{"compound": "decomposition of adsorbed COH to adsorbed OH and adsorbed atomic carbon on the Mo(321) surface", "method": "optB88-vdW//rev-vdW-DF2", "remark": "not checked against measurements", "energy of reaction with all species adsorbed separately [eV]": -1.81}
{"compound": "clean Ru(0001) surface", "system": "reaction C2H5S* + H2O → EtSH + OH* at a full inhibitor layer of ethanethiol (bound by EtSH → C2H5S* + ½ H2; 6.3 per nm²), 1.57 nm² periodic slab model", "method": "optB88-vdW//r2SCAN+rVV10", "remark": "r2SCAN+rVV10 missed its lab check on layers' densities and losses", "reaction energy with the products still adsorbed, referenced to the separated reactants [eV]": 0.72, "overall reaction energy, separated reactants to separated products [eV]": 1.01, "energy cost of desorbing the volatile by-product [eV]": 0.29}
{"compound": "SiI₂N(C(CH₃)(NCH(CH₃)₂))(CH(CH₃)₂)* dissociation to SiI₂* + iPr-MeAMD* over the nickel-terminated (100) facet of δ-Ni₂Si (lattice constants b < a < c)", "system": "iPr-amd: N,N'-diisopropylacetamidinate", "method": "optB88-vdW//rev-vdW-DF2", "remark": "not checked against measurements; a bond is so stretched that an adsorbate may be little more than its pieces", "energy of reaction with all species adsorbed separately [eV]": -0.73}
{"compound": "bare (100) face of TiN", "system": "reaction [C6H6N]* + WF6 → F* + [C6H6N]WF5 at a full inhibitor layer of aniline (bound by aniline → C6H6N* + ½ H2; 4.5 per nm²), 1.78 nm² periodic slab model", "method": "r2SCAN+rVV10", "remark": "not checked against measurements; other bonds change too", "overall reaction energy, separated reactants to separated products [eV]": 0.01}
{"compound": "amorphous Si3N4 with 4.3 NH2 and 4.3 NH per nm²", "system": "reaction N-H* + Hf(NMe2)4 → N-Hf(NMe2)3* + HNMe2 (Hf(NMe2)4 = tetrakis(dimethylamido)hafnium) at a full inhibitor layer of butyltrihydroxysilane (bound by Si(nBu)(OH)3 + NH2* → SiC4H11O3* + NH3; 3.4 per nm²), less one molecule per cell,, 1.16 nm² cell", "method": "r2SCAN+rVV10", "remark": "not checked against measurements; its edge-sharing tetrahedra may be unusually reactive; one patch of a glass that a learned potential made; the reference layer relaxed to a lower form; the slab has a lower form", "reaction energy with the products still adsorbed, referenced to the separated reactants [eV]": -0.18}
{"compound": "clean AlAs(110) surface", "system": "reaction Sn (adatom) + Al (top layer) → Sn (top layer) + Al (adatom) (an adatom's exchange into the top layer), 1.36 nm² simulation cell", "method": "RPBE//r2SCAN+rVV10", "remark": "not checked against measurements", "energy change of the reaction [eV]": 0.63}
{"compound": "CH₂CH₂I* dissociation to C₂H₄* + I* at the (111) surface of nickel", "method": "RPBE//rev-vdW-DF2", "remark": "not checked against measurements", "energy of reaction with all species adsorbed separately [eV]": -1.78}
{"compound": "the reaction cyclo[CH(SiCl2)CHCHCHCH]* → (Cp)* + SiCl2* on Si-terminated TaSi2(10-12)", "method": "rev-vdW-DF2", "remark": "not checked against measurements", "energy of reaction with all species adsorbed separately [eV]": 0.51}
{"compound": "P-doped silica glass (PSG, atomic P/Si = 1/8, Si₃₂P₄O₇₄ supercell)", "system": "reaction P-O + NH3 → P-NH2 + H-O of one molecule with one P-O bond, arithmetic mean across 3 typical bonds", "method": "rev-vdW-DF2 on r2SCAN+rVV10 geometries", "remark": "the same calculation in r2SCAN+rVV10 missed its lab check on reaction energies; the glass is a bond-switching model", "energy of the product minus that of the free molecule plus the empty glass [eV]": 0.34}
{"compound": "CH₂C* dissociation to CHC* + H* at the (0001) surface of cobalt", "method": "optB88-vdW//rev-vdW-DF2", "remark": "not checked against measurements", "energy of reaction with all species adsorbed separately [eV]": -0.10}
{"compound": "hydrogen-passivated (2×1) reconstruction of the silicon (001) surface, outside the reaction site", "system": "reaction SiH2CH3* + H* → SiH2* + CH4(g) (elimination from an adsorbed fragment; the group's CH3 leaves with the other site's H) at neighbouring atoms of two dimers in one row (Ge-SiH2CH3 and Ge-H), 2.36 nm² simulation cell", "method": "r2SCAN+rVV10", "remark": "not checked against measurements", "reaction energy to the separated products at the best site found [eV]": 0.83}
{"compound": "model SiOCH: methylated a-SiO₂, 2.8 Si-CH₃ nm⁻², 1.4 OH nm⁻²", "system": "reaction [C2H3O2]* + Ru(C6H6)(chd) → [C2H3O2]Ru(C6H6)* + chd (Ru(C6H6)(chd) = (benzene)(1,3-cyclohexadiene)ruthenium) at a full inhibitor layer of acetic acid (bound by AcOH + OH* → C2H3O2* + H2O; 0.7 per nm²), 1.45 nm² periodic slab model", "method": "rev-vdW-DF2//r2SCAN+rVV10", "remark": "not checked against measurements; one patch of a glass that a learned potential made; the separated products may be too high; the slab may have a lower form", "overall reaction energy, separated reactants to separated products [eV]": 3.20}
{"compound": "Co(PF₃)₄(a) → Co(PF₃)₃(a) + PF₃(a), CoAl(110), Al/Co termination", "method": "optB88-vdW//rev-vdW-DF2", "remark": "this method puts whole depositions too far uphill", "energy of reaction with all species adsorbed separately [eV]": -1.44}
{"compound": "reaction Ir(cyclo[CCH2CH2CHCHCH2CH2CH])(MeCp)* → Ir(MeCp)* + cyclo[CCH2CH2CHCHCH2CH2CH]* on Ir(211)", "method": "r2SCAN+rVV10//rev-vdW-DF2", "remark": "this method puts whole depositions too far uphill", "energy of reaction with all species adsorbed separately [eV]": -0.48}
{"compound": "the reaction SiCHCH2* → CH2CH* + Si* on Cu(111)", "method": "optB88-vdW//rev-vdW-DF2", "remark": "not checked against measurements", "energy of reaction with all species adsorbed separately [eV]": 0.95}
{"compound": "amorphous SiBCN with 8% H (modelled as Si28B24N54C8H10)", "system": "reaction B-C + HF → B-F + H-C of one molecule with one B-C bond, at one 1.59 Å bond picked for a low transition state, with the attacked B bonded to 2 N and 1 C, and the leaving C to 3 B and 1 Si at angles of 99°, 116° and 126° to the bond", "method": "rev-vdW-DF2 on r2SCAN+rVV10 geometries", "remark": "the same calculation in r2SCAN+rVV10 missed its lab check on reaction energies; the glass is a bond-switching model; this glass's gap and easiest reactions may be those of defects", "energy of the product minus that of the free molecule plus the empty glass [eV]": -1.77}
{"compound": "reaction Ti(N(CH3)2)Cl* → TiCl* + N(CH3)2* on Al-terminated γ-TiAl(110)", "method": "RPBE//rev-vdW-DF2", "remark": "this method puts whole depositions too far uphill; may include the slab's own magnetism", "energy of reaction with all species adsorbed separately [eV]": 0.61}
{"compound": "cleavage of hydrogen from surface-bound HN(CH₃)₂, with N(CH₃)₂ and H both staying adsorbed, on tetragonal MoSi₂(112) terminated by silicon", "method": "optB88-vdW//rev-vdW-DF2", "remark": "not checked against measurements", "energy of reaction with all species adsorbed separately [eV]": -0.45}
{"compound": "the reaction CH2OH* → HCHO* + H* on Ni/Si-terminated NiSi(010) (axes b < a < c)", "method": "rev-vdW-DF2", "remark": "not checked against measurements", "energy of reaction with all species adsorbed separately [eV]": -0.81}
{"compound": "the reaction SiHI3* → SiHI2* + I* on Co/Si-terminated CoSi(100)", "method": "RPBE//rev-vdW-DF2", "remark": "not checked against measurements; an adsorbate has partly split", "energy of reaction with all species adsorbed separately [eV]": -0.60}
{"compound": "bare W(110)", "system": "reaction [C2H3O2]* + MoO2Cl2 → Cl* + [C2H3O2]MoO2Cl* at a full inhibitor layer of acetic acid (bound by AcOH → C2H3O2* + ½ H2; 7.4 per nm²), 1.48 nm² cell", "method": "optB88-vdW//r2SCAN+rVV10", "remark": "not checked against measurements", "reaction energy with the products still adsorbed, referenced to the separated reactants [eV]": 0.58}
{"compound": "SiHCl₃_ads → SiCl₃_ads + H_ads on silicon-terminated Mo₅Si₃(110)", "method": "rev-vdW-DF2", "remark": "not checked against measurements", "energy of reaction with all species adsorbed separately [eV]": -1.29}
{"compound": "reaction Ti(CH3CH(CH3)O)3* → Ti(CH3CH(CH3)O)2* + CH3CH(CH3)O* on Si-terminated C54-TiSi2(111)", "method": "RPBE//rev-vdW-DF2", "remark": "this method puts whole depositions too far uphill", "energy of reaction with all species adsorbed separately [eV]": 0.65}
{"compound": "SiIN(C(CH₃)(NCH₃))(CH₃)* → SiN(C(CH₃)(NCH₃))(CH₃)* + I* on the Ru/Si-terminated (110) surface of CsCl-type RuSi", "method": "RPBE//rev-vdW-DF2", "remark": "not checked against measurements", "energy of reaction with all species adsorbed separately [eV]": 0.24}